Cu3PSe2S2 [Pmn21] by r2SCAN meta-GGA => K$_{0}$ 79 GPa
O$_{9}$Sr$_{3}$W$_{2}$ [C2/c] by HSE06 hybrid DFT => calculated direct gap E$_{g}$^dir 4.32 eV, calculated electronic band gap E$_{g}$ with SOC included 4.26 eV, calculated E$_{g}$^dir (with SOC) 4.27 eV
F$_{3}$La [Pmmn] by r2SCAN meta-GGA => m$_{e}$* along a 4.9 m_0, electron effective mass along [010] 7.3 m_0, electron effective mass along c 9.9 m_0
GeMnPd$_{5}$ [P4/mmm] by r2SCAN meta-GGA => mean Bader basin volume V$_{Bader}$ of Mn 11.2 Å³, mean Bader basin volume V$_{Bader}$ of Pd 17.0 Å³, mean Bader basin volume V$_{Bader}$ of Ge 12.4 Å³
VFeRuIr [Pmmm] by r2SCAN meta-GGA => unscreened intraband plasma energy 4.48 eV, smallest principal value of unscreened ħω_p 3.99 eV, fraction of incident sunlight absorbed by an opaque specimen 33 %, light transmittance τ$_{v}$ of a 10 nm layer 9 %, energy width ΔE of the hyperbolic window 0.00 eV, average interband dielectric loss factor ε″ over the 800–2500 nm band 57
Ag$_{2}$CaZn$_{4}$ [I4/mmm] by r2SCAN meta-GGA => partial DOS of Ca 3d states at E$_{F}$ per eV and Ca atom 0.47, partial DOS of Ag 4d states at E$_{F}$ per eV and Ag atom 0.045, partial DOS of Zn 3d states at E$_{F}$ per eV and Zn atom 0.005
Co$_{2}$Hf$_{2}$Mg [P4/mbm] by r2SCAN meta-GGA => unscreened plasma frequency 2.71 eV, square root of the mean-square Fermi velocity 2.33 ×10⁵ m/s, resistivity–mean free path product (ρλ) 16.7 ×10⁻¹⁶ Ω m², minimum plasma frequency 2.46 eV, ω$_{p}$,max 2.82 eV, resistivity–mean free path product along the best axis 15.6 ×10⁻¹⁶ Ω m²
CsHKP [P3m1] by r2SCAN+rVV10 => EFG V$_{zz}$ (Cs) -1.98 ×10²¹ V/m², EFG asymmetry (Cs) 0.00, absolute value of eQV_zz/h at the cesium nucleus 0.165 MHz, highest NQR transition frequency for Cs 0.035 MHz, EFG V$_{zz}$ (K) 4.51 ×10²¹ V/m², EFG asymmetry (K) 0.00
HgMgSe$_{2}$ [I-42d] by r2SCAN+rVV10 => elastic stiffness constant C$_{11}$ 61.4 GPa, elastic stiffness constant C$_{12}$ 45.9 GPa, elastic stiffness constant C$_{13}$ 46.3 GPa, elastic stiffness constant C$_{33}$ 64.3 GPa, elastic stiffness constant C$_{44}$ 21.9 GPa, elastic stiffness constant C$_{66}$ 21.8 GPa
Sr6Al7O16 [I-43d] by r2SCAN meta-GGA => mean Bader basin volume V$_{Bader}$ of Sr 20.7 Å³, mean Bader basin volume V$_{Bader}$ of Al 3.6 Å³, mean Bader basin volume V$_{Bader}$ of O 20.1 Å³
Ge$_{4}$Li$_{9}$ [Cmcm] by r2SCAN meta-GGA => abs. cross section per particle volume (small sphere in water, 400–700 nm) 17 μm²/μm³, abs. cross section per particle volume (small sphere in water, 700–1350 nm) 13 μm²/μm³
Ba$_{3}$Fe$_{2}$O$_{5}$Te [P4/mmm] by r2SCAN meta-GGA => Ba 5p orbital occupancy per atom 5.9, occupied Ba 5p band centre relative to the VBM -12.44 eV, Fe 3d orbital occupancy per atom 5.9, occupied Fe 3d band centre relative to the VBM -5.21 eV, O 2p orbital occupancy per atom 5.2, occupied O 2p band centre relative to the VBM -3.74 eV
Ba2Pt4SnSb3 [P-4m2] by r2SCAN meta-GGA => energy width ΔE of the hyperbolic window 0.00 eV, average interband dielectric loss factor ε″ over the 800–2500 nm band 26
K$_{2}$N$_{4}$O$_{12}$Pd [P2$_{1}$/c] by r2SCAN meta-GGA => CBM effective mass 41.00 m_0
EuHo$_{2}$S$_{4}$ [Pnma] by r2SCAN meta-GGA (remark: 4f levels left out; 4f moments left out) => linear pressure coefficient of E$_{g}$ -24.0 meV/GPa, calculated volumetric deformation potential of the energy gap 1.49 eV, calculated derivative of the smallest direct gap with respect to ln V 1.49 eV, fractional change in magnetic moment per fractional change in volume 0.03, bulk modulus 62.2 GPa
Ag$_{2}$BaIn$_{4}$Pt [R-3m] by r2SCAN meta-GGA => In 5s orbital occupancy per atom 1.3, occupied In 5s band center relative to the Fermi level -5.58 eV, In 5p orbital occupancy per atom 2.3, occupied In 5p band center relative to the Fermi level -3.09 eV